First-principles data

Calculations on an yttrium-on-aluminum substitution adjacent to a nitrogen vacancy defect (YAl–VN) in 2H-AlN (charge +2, spin 1/2, about Cs symmetry, nucleus: N with 4 Al at 1.82 to 1.91 Å, 1.82 Å from the atom with the most spin, mean of 2 alike) with DD-PBE0 on HSE06 geometries yield an a_iso(¹⁴N) of 5.23 MHz, a ¹⁴N dipolar HFCC A_dip (A∥ = A_iso + 2A_dip) of 1.56 MHz and a local spin population from Voronoi analysis of 0.030 electrons.